DFT results

Calculations on the reaction Si-C + HBr → Si-Br + H-C of one molecule with one Si-C bond in hydrogenated amorphous SiCN with 39 atomic percent hydrogen (simulated as Si36N22C28H54) (at one 1.87 Å bond picked for a low product, with the attacked Si bonded to 1 H, 1 N and 2 C, and the leaving C to 4 Si at angles of 104°, 108° and 129° to the bond) with r2SCAN+rVV10 (remark: not checked against measurements; the glass is a bond-switching model) yield a reactant complex energy with respect to the isolated molecule and the empty glass of -0.44 eV.